Computed values

According to DFT-PBEsol, diffusion of the pair of substitutional Ge and a vacancy on Al sites along the Σ3 (111)[1-10] symmetric tilt grain boundary in CsCl-type IrAl (remark: not checked against measurements) has a segregation energy from the same defect in bulk IrAl (negative if bound) of 0.50 eV.